Task: estimate the HSE06 result for Pd3Cu2Sb (Cmmm).
Answer: density of states within about 0.4 eV of the Fermi level 0.276 states/eV per atom

Task: estimate the r2SCAN+rVV10 result for TiCoB<sub>3</sub> (Cmcm).
Answer: density of states within about 0.4 eV of the Fermi level 0.244 states/eV per atom

Task: estimate the r2SCAN+D3(BJ) result for a sheet of GaAlSeS (two layers, parallel, Se over S).
Answer: binding energy of the two layers 0.167 J/m²

Task: estimate the r²SCAN result for Hf4C2TeSe (R3m) (2 + 2 superlattice).
Answer: density 11.77 g/cm³, mean distance to the nearest neighbour 2.441 Å, lattice constant a 3.459 Å, lattice constant c 77.18 Å, mean distance from Se to its 6 nearest neighbours 2.775 Å and mean distance from Te to its 6 nearest neighbours 2.930 Å

Task: estimate the PBEsol result for MgFePd<sub>2</sub> (Pmmm) (remark: not the ground state).
Answer: net moment 0.85 μB per atom

Task: estimate the HSE06 result for ordered Ag<sub>2</sub>SiTe<sub>0.5</sub>S<sub>0.5</sub>Se<sub>2</sub> (Cm) (superlattice, 1/1 stacking).
Answer: mean distance from S to its 4 nearest neighbours 2.457 Å and mean distance from Te to its 4 nearest neighbours 2.681 Å

Q: What does r²SCAN give for TaRhCuNi<sub>3</sub> (R3m)?
A: The volume is 12.1 Å³ per atom.

Q: What does PET-OMat-S (machine-learned potential) give for Fe4Ni2AlGa (P-4m2) (1 + 1 superlattice)?
A: The energy of formation is -0.22 eV per atom.

Q: What does r²SCAN give for SrNiRuSiGe (P-4m2) (superlattice, 2/2 stacking) (remark: doubtful: the k-mesh, or the interpolation on it, may be too coarse)?
A: The density of states within about 0.4 eV of the Fermi level is 0.427 states/eV per atom.

Q: What does r²SCAN give for ordered LiLuPdSi<sub>0.5</sub>Ge<sub>0.5</sub> (P3m1) (superlattice, 3/3 stacking)?
A: The computed band gap is 0.53 eV.

Task: estimate the PBEsol result for ordered Cd<sub>0.5</sub>Hg<sub>0.5</sub>Te (P4/nmm) (superlattice, 4/4 stacking).
Answer: computed band gap 0.00 eV

Task: estimate the PBEsol result for ZnAs2 (I4122).
Answer: shear modulus (Hill average) 30.41 GPa, Young's modulus (Hill average) 77.02 GPa, elastic constant C11 69.67 GPa, elastic constant C12 49.28 GPa, elastic constant C13 38.04 GPa and elastic constant C33 108.7 GPa